Calculated properties

formula; case; method; remark; result
W(110) (clean surface); "reaction Mo(NtBu)2(NMe2)2 → Mo(NtBu)2(NMe2)* + NMe2* (Mo(NtBu)2(NMe2)2 = bis(tert-butylimido)bis(dimethylamido)molybdenum) at a full inhibitor layer of aniline (bound by aniline → C6H6N* + ½ H2; 2.7 per nm²), less one molecule per cell,, 1.48 nm² supercell"; rev-vdW-DF2//r2SCAN+rVV10; "not checked against measurements; an unconfirmed saddle"; "transition-state energy (relative to the separated reactants) 0.13 eV; activation barrier (from the adsorbed state) 1.17 eV; shift of the transition-state energy by the inhibitor (inhibited less uninhibited surface, each at its best site) 4.88 eV"
a-WO₃:OH (4.1 nm⁻², W native-oxide model) after MoO₂Br₂ chemisorption, O-H* + MoO₂Br₂ → O-MoO₂Br* + HBr; reaction MoO2Br* + H2 → (MoO2Br·H2)* (with its H-H bond parted), cell footprint 1.46 nm², gas pressure set to 10 Pa; transition-state theory on r2SCAN+rVV10; "not checked against measurements; a spin crossing wasn't calculated; one patch of a glass that a learned potential made; the path was followed in a higher electronic state; the product can fall back, so it assumes a further step that takes 1 s; with estimated vibrations"; "log10 of the net rate per site in s⁻¹, ignoring competing reactions (150 °C) -17.8; log10 of the net rate per site in s⁻¹, ignoring competing reactions (250 °C) -14.0; log10 of the net rate per site in s⁻¹, ignoring competing reactions (350 °C) -11.3; log10 of the net rate per site in s⁻¹, ignoring competing reactions (450 °C) -9.9"
adsorbate-free amorphous HfO₂; reaction HfCp(NMe2)3 → Hf(C5H5)(NMe2)2* + NMe2* (HfCp(NMe2)3 = (cyclopentadienyl)tris(dimethylamido)hafnium), cell footprint 1.19 nm², gas pressure set to 10 Pa; transition-state theory on ωB97M-V//r2SCAN+rVV10; "r2SCAN+rVV10 missed its lab check on sticking probabilities; crowded by its periodic images; one patch of a glass that a learned potential made"; "Arrhenius activation energy of the reaction from the adsorbed state (250 °C) 0.22 eV; log10 of the rate constant of the reaction from the adsorbed state in s⁻¹ (250 °C) 11.6"
Cu(111) (clean surface); "reaction [C4H9S]* + CoCp(CO)2 → [C4H9S]Co(C5H5)(CO)* + CO (CoCp(CO)2 = dicarbonyl(cyclopentadienyl)cobalt) at a full inhibitor layer of butanethiol (bound by BuSH → C4H9S* + ½ H2; 6.1 per nm²), less one molecule per cell,, 1.48 nm² supercell"; r2SCAN+rVV10; "not checked against measurements; the top may be a constrained point on the way into the layer"; "transition-state energy (relative to the separated reactants) 1.49 eV; activation barrier (from the adsorbed state) 1.99 eV"
a-SiO₂ slab with 4.1 surface OH per nm²; "reaction O-H* + Mn(iPr-amd)2 → O-Mn(iPr-amd)* + HiPr-amd (Mn(iPr-amd)2 = bis(N,N'-diisopropylacetamidinato)manganese) at a full inhibitor layer of (dimethylamino)trimethylsilane (bound by SiMe3(NMe2) + H* → SiC3H9* + C2H7N; 2.8 per nm²), 1.45 nm² supercell"; rev-vdW-DF2//r2SCAN+rVV10; "not checked against measurements; one patch of a glass that a learned potential made; the slab has a lower form"; "reaction energy (from the separated reactants to the adsorbed products) 1.50 eV; reaction energy (from the separated reactants to the separated products) 0.64 eV"
a-Al₂O₃ slab with 7.2 surface OH per nm²; "reaction [C6H6N]* + WOCl4 → Cl* + [C6H6N]WOCl3 at a full inhibitor layer of aniline (bound by aniline + OH* → C6H6N* + H2O; 4.5 per nm²), less one molecule per cell,, cell footprint 1.11 nm², gas pressure set to 10 Pa"; transition-state theory on HSE06-D3(BJ)//r2SCAN+rVV10; "not checked against measurements; from a constrained structure, not a true saddle; its electronic state is in doubt; one patch of a glass that a learned potential made; the slab has a lower form; with estimated vibrations"; "log10 of the net rate per site in s⁻¹, ignoring competing reactions (250 °C) -2.2; log10 of the net rate per site in s⁻¹, ignoring competing reactions (400 °C) -1.8; log10 of the net rate per site in s⁻¹, ignoring competing reactions (550 °C) -1.6"
model of the native oxide film on cobalt, wurtzite CoO(0001) with bridging OH at a surface density of 5.7 nm⁻²; reaction O-H* + Ru(cymene)(chd) → O-Ru(cymene)(chd·H)* (Ru(cymene)(chd) = (1,3-cyclohexadiene)(p-cymene)ruthenium), 1.40 nm² supercell; rev-vdW-DF2//r2SCAN+rVV10; "not checked against measurements; this method nearly closes the oxide's gap"; reaction energy (from the separated reactants to the adsorbed products) -0.62 eV
Ru(0001) (clean surface); "TiBr4 adsorbed on a full inhibitor layer of butanethiol (bound by BuSH → C4H9S* + ½ H2; 5.7 per nm²), cell footprint 1.57 nm², gas pressure set to 10 Pa"; transition-state theory on optB88-vdW//r2SCAN+rVV10; "not checked against measurements; with estimated vibrations"; log10 of the equilibrium fractional coverage by the intact molecule, ignoring reactions (400 °C) -7.5
hydroxylated m-ZrO₂(1̄11) slab carrying 4.5 bridging OH per nm²; "reaction [C2H5O]* + MoCl5 → Cl* + [C2H5O]MoCl4 at a full inhibitor layer of ethanol (bound by EtOH + OH* → C2H5O* + H2O; 4.5 per nm²), less one molecule per cell,, cell footprint 1.33 nm², gas pressure set to 10 Pa"; transition-state theory on rev-vdW-DF2//r2SCAN+rVV10; "not checked against measurements; in the adsorbed product the ligand only bridges to the surface; no saddle was found; the products lie above the transition state; with estimated vibrations"; "log10 of the net rate per site in s⁻¹, ignoring competing reactions (250 °C) 4.1; log10 of the net rate per site in s⁻¹, ignoring competing reactions (400 °C) 4.1; log10 of the net rate per site in s⁻¹, ignoring competing reactions (550 °C) 4.0"
bare NiSi(010), in the setting Pnma, whose b is the shortest axis; reaction Mo(CO)6 → Mo(CO)5* + CO*, 1.13 nm² cell; r2SCAN+rVV10; "not checked against measurements; the slab has a lower form"; reaction energy (from the separated reactants to the adsorbed products) -2.14 eV
a-MoO₃ with 4.1 OH/nm² (Mo native oxide model); "reaction Ru(EtCp)2 → C14H17Ru* + H* (by C-H scission; Ru(EtCp)2 = bis(ethylcyclopentadienyl)ruthenium) at a full inhibitor layer of 3-hexyne (bound by hexyne + H* → C6H11*; 2.7 per nm²), cell footprint 1.46 nm², gas pressure set to 10 Pa"; transition-state theory on optB88-vdW//r2SCAN+rVV10; "not checked against measurements; a higher saddle may lie on the way; its electronic state is in doubt; no saddle was found; one patch of a glass that a learned potential made; the products lie above the transition state; with estimated vibrations"; log10 of the forward rate per site in s⁻¹, ignoring the reverse reaction (250 °C) 0.6
bare TiN(100); "reaction MoO2(acac)2 → C10H13MoO6* + H* (by C-H scission, on the surface's metal atoms; MoO2(acac)2 = bis(acetylacetonato)dioxomolybdenum), 1.78 nm² cell"; r2SCAN+rVV10; "this method missed its lab check on barriers; crowded by its periodic images"; transition-state energy (relative to the separated reactants) -4.32 eV